DFT results

ωB97X-D3(BJ) predicts that gaseous SnClI⁺ (doublet, cation of: chloroiodotin) has an interatomic distance d(Sn-Cl) of 2.365 Å, an interatomic distance d(Sn-I) of 2.792 Å and a Cl-Sn-I bond angle of 70 deg.
optB88-vdW//r2SCAN+rVV10 predicts that the reaction SiHCl3 → SiHCl2* + Cl* on clean silicon (100) surface with p(2×2) ordering of buckled dimers (in-plane cell area 1.18 nm²) (remark: r2SCAN+rVV10 missed its lab check on barriers; a lower path may exist) has a ΔE‡ (from the adsorbed state) of 0.24 eV and an ETS − E(separated reactants) of -0.30 eV.
PBEsol on r2SCAN+rVV10 geometries predicts that a wurtzite Al0.67Sc0.33N(0001) capacitor with short-circuited Pt(111) electrodes (8 cation planes thick, ordered alloy with zigzag chains of the rarer cation, fcc Pt strained to fit the film, abrupt single-domain model, with Al in place of all the outermost cations at its top interface) (remark: not checked against measurements; such voltages were far off in lab checks, mostly with the wrong sign) has a built-in potential difference at zero D field (electron SBH, top minus bottom) of -0.02 V.
PBE0-D3(BJ)//ωB97X-D3(BJ) gives gaseous Rh(Me-amd)2⁺ (singlet, cation of: bis(N,N'-dimethylacetamidinato)rhodium) (remark: a ground state's spin is unsure) a ΔE_elec(triplet − singlet) of 0.08 eV.
DFT (r2SCAN) gives a Ga atom (bonded to 4 O; 3.77 Å from the defect) at interstitial H (charge -1; as H on metal; nearest metals Zn at 1.7 Å, In at 2.0 Å, Zn at 3.0 Å, In at 3.0 Å and Zn at 3.5 Å) in amorphous In-Ga-Zn oxide (In:Ga:Zn = 2:1:3) (remark: such values missed their lab check; a learned potential made the glass; usually not the lowest form at this charge) a ⁷¹Ga quadrupole coupling C_Q (eQV_zz/h) of -9.4 MHz and an EFG asymmetry parameter η of 0.68.
optB88-vdW//r2SCAN+rVV10 gives an inhibitor layer of (dimethylamino)trimethylsilane (bound by SiMe3(NMe2) → SiC5H14N* + ½ H2) on bare tungsten(110) (in-plane cell area 1.48 nm²) (remark: r2SCAN+rVV10 missed its lab check on layers' densities and losses) a θ_sat, until sites run out or further molecules gain over 1.2 eV less than the first of 2.0 molecules per nm².
B2GP-PLYP-D3(BJ)//ωB97X-D3(BJ) predicts that the gas-phase ion-pair formation e⁻ + SiH2(SiMe3) → SiH(SiMe3)⁺ + H⁻ + e⁻ (remark: not checked against measurements) has a thermodynamic energy threshold E_thr at 0 K of 9.99 eV.
DD-PBE0 predicts that interstitial O in amorphous In-Ga oxide (In:Ga = 2:1) (Fermi level at the conduction band minimum, against ½O2) (remark: a learned potential made the glass; not checked against measurements, and a related check on crystals missed) has a SD of E_form over sites (charge state 0) of 0.23 eV and a SD of E_form over sites (charge state -2) of 0.35 eV.
DFT (r2SCAN) gives an H atom (neighbours In at 1.77 Å (which has 4 O); nearest O at 2.59 and 2.68 Å) at an O vacancy holding one H (charge -1; as H on metal; the missing O was bonded to 2 In and 1 Ga; nearest metals In at 2.0 Å, In at 2.3 Å, Ga at 2.4 Å, Ga at 3.0 Å and Zn at 3.5 Å) in amorphous In-Ga-Zn oxide (In:Ga:Zn = 3:1:2) (remark: such values missed their lab check, which had only other elements; a learned potential made the glass; metals trap two of the electrons, and in HSE06 such forms are almost never as stable as charge +1) a NQCC C_Q for ²H of 0.057 MHz and an EFG asymmetry parameter η of 0.20.
ωB97X-D3(BJ) gives gaseous GeH(OMe)2⁻ (singlet, anion of: hydridodimethoxogermanium) a Ge–H distance (center to ligand) of 1.628 Å, a shortest centre–ligand Ge–O bond distance of 1.880 Å, a longest Ge–O distance from the central atom to a ligand of 1.895 Å, a smallest angle subtended at germanium by its hydrogen and oxygen neighbours of 91 deg, a θ_max(H–Ge–O) of 95 deg and a θ(O–Ge–O) of 98 deg.
HSE06 at r2SCAN's lattice predicts that interstitial N in monoclinic HfO2 in P21/c (charge +3, C1 symmetry, local vibrational mode: the highest of 3, mainly a stretch of O-N) (remark: its lab check passed, but had no case like this) has a harmonic vibrational frequency of 1408 cm-1.
r2SCAN+SOC + Boltzmann transport with a constant mean free path gives AuH3Ti3 in Pm-3n (cell and coordinates from the r²SCAN meta-GGA) (remark: the same calculation in r2SCAN missed its lab check) a normal Hall coefficient at 295 K (low field, negative for n-type conduction) of 4.07 ×10⁻¹⁰ m³/C.